Simulation summary

* hexagonal lanthanum sesquioxide, interstitial O paired with H in an interstitial position (O_i–H_i), charge +1, at a 6-fold site of O, C1 symmetry, local vibrational mode: the 3rd highest of 4, mainly a stretch of O-O: HSE06 at r²SCAN's lattice (remark: its lab check passed, but had no case like this) harmonic frequency ω 1006 cm^-1
* N dangling bond (backed by two Si) with Se in place of the N near the interface of SiO2 on Si3N4, within non-crystalline Si3N4, 4.4 Å from interface no. 1: DFT (r2SCAN) (remark: one site in one model; the glass itself may hold the carrier; the same calculation in HSE06 missed its lab check) defect level (+1/0) above E_V of a-Si3N4 0.21 eV
* reaction Ir(EtCp)(cod)* → Ir(EtCp)* + cod* on Ir(111) precovered with 5.6 CO per nm², 1.61 nm² cell, cod: 1,5-cyclooctadiene: RPBE//rev-vdW-DF2 (remark: the barrier may be too high, as the path starts above the reactants' lowest state; DFT didn't follow the whole path; the reactant is unbound in this method, so this means little) intrinsic activation energy of the surface step, from the adsorbed reactant 3.64 eV
* cubic ordered Ga0.25Al0.75P in P-43m, cubic, Ta atom occupying a Ga lattice site (Ta_Ga), chemically ordered alloy: hybrid DFT (HSE06) highest thermodynamically stable charge state 2 e, lower end of the stable charge-state range 0.00 e
* non-crystalline In-Zn oxide of metal composition In:Zn = 1:3, O atom (bonded to 2 In and 2 Zn; 3.92 Å from the defect) at an O vacancy with one H 3.5 Å away (charge -1; as H on metal; the missing O was bonded to 1 In and 3 Zn; the metals nearest to the vacant site are Zn at 1.5 Å, Zn at 2.0 Å, Zn at 2.1 Å, In at 2.1 Å and In at 3.5 Å): HSE06 on r²SCAN geometries (remark: such values missed their lab check; a learned potential made the glass; it may ionize in a larger cell; metals trap two of the electrons, and in HSE06 such forms are almost never as stable as charge +1; the sign means little, as η is near 1) ¹⁷O QCC (C_Q) -2.76 MHz
* B1 magnesium monoxide, H in an interstitial position paired with a Ti atom occupying a Mg lattice site (H_i–Ti_Mg), charge +1, C3v symmetry, local vibrational mode: the highest of 2, mainly a stretch of Ti-H: PBEsol at r²SCAN's lattice harmonic frequency ω 2060 cm^-1
* fivefold-coordinated site on GaF3(01-12), ligand transfer F* + AlCl(CH3)2 → CH3* + AlFCl(CH3), which hands CH3 to a top Ga atom (originally bonded to 5 F), 2.01 nm² supercell: HSE06-D3(BJ)//r²SCAN+rVV10 (remark: r2SCAN+rVV10 missed its lab check on barriers; a more strongly bound state lies off this path) max_(i<j) (E_j − E_i) along the reaction path, including desorption 2.16 eV
* Si0.5Ge0.5(100) dimer row with OH on Si and H on Ge in every dimer, alternating side to side, band of the rock of CH3 bonded to Si (the 3rd highest in wavenumber of 3 such; one mode per cell) at the reacting site after the step O-H* + SiMe3(NMe2) → O-SiMe3* + HNMe2, 1.2 nm² surface cell: DFT-PBEsol (remark: not checked against measurements; one random arrangement of the alloy; the product may have lower forms) out-of-plane IR intensity per cell 0.0 km/mol